Ti₂AlN MAX phase, substitutional Ga impurity at the Al site (Ga_Al), 1 out of 8
functional: DFT (PBEsol)
energy of substitution: -0.19 eV

CoNi₂Zn [No. 166]
functional: MACE-MPA-0 (machine-learned potential)
G_VRH: 77.26 GPa
modulus of elasticity (Hill average): 201.9 GPa
C11: 298.3 GPa
C12: 116.9 GPa
C13: 103.3 GPa
C33: 320.3 GPa

In₃Al₂P₃Sb₂ [No. 160], (112̄0) facet, slab thickness = 8.4 Å
functional: HSEsol
E_vac − E_CBM: 3.84 eV

La₄YSe₅ [No. 139]
functional: vdW-DF2
remark: doubtful: it includes the strain energy of another functional's geometry
ΔEf: -1.88 eV/atom

ScAuSn, film with its surfaces parallel to the (101̄0) planes, ~8 Å thick, indexed on the ordered crystal's axes
functional: DFT (r2SCAN)
work function: 4.57 eV

PdCu₃ [No. 194]
functional: hybrid DFT (HSE06)
D(E) averaged from about 0.4 eV below to about 0.4 eV above EF: 0.237 states/eV per atom

Al₇N₂As₅ [No. 8], substitutional Si impurity at the As site (Si_As) (site 3 of 3), 1 out of 10
functional: SCAN+rVV10
remark: doubtful: it includes the strain energy of another functional's geometry
energy of substitution: 1.97 eV

delafossite silver indium oxide [No. 166], (101̄0) facet, slab thickness = 5.7 Å
functional: DFT (PBEsol)
surface formation energy: 1.20 J m-2